Within DFT-PBEsol, trigonal MgZn5Se2Te4 (P3m1) is found to have a lowest optical phonon frequency at Γ (imaginary shown as negative) of 23.57 cm⁻¹.
Within DFT-PBEsol, tetragonal ScNbMn2 (P4/mmm) is found to have a lowest optical phonon frequency at Γ (imaginary shown as negative) of 131.9 cm⁻¹.